Computed values

Within HSE06 hybrid DFT, a carbon-for-phosphorus substitution (C_P) in Al₅P₄Sb in I4̄ (1 in 16) is found to have a computed largest energy gap near the Fermi level of 1.864 eV and a computed ε(lowest unoccupied) − ε(highest occupied) of 0.000 eV.
Within GW (G0W0@r²SCAN), SnAu₂Cs₂S₄ in C2/c is found to have a computed largest energy gap near the Fermi level of 3.682 eV and a computed ε(lowest unoccupied) − ε(highest occupied) of 3.682 eV.
Within HSE06 hybrid DFT, Zn2BiSbO6 in R-3 is found to have a computed largest energy gap near the Fermi level of 3.504 eV and a computed ε(lowest unoccupied) − ε(highest occupied) of 3.504 eV.
Within HSE06 hybrid DFT, an arsenic-for-zinc substitution (As_Zn) in ZnTe (zinc telluride) (1 in 27) is found to have a computed largest energy gap near the Fermi level of 1.237 eV and a maximum local spin moment of 0.225 μB. In experiments on undoped ZnTe (F-43m), the band gap is 2.26 eV (bulk).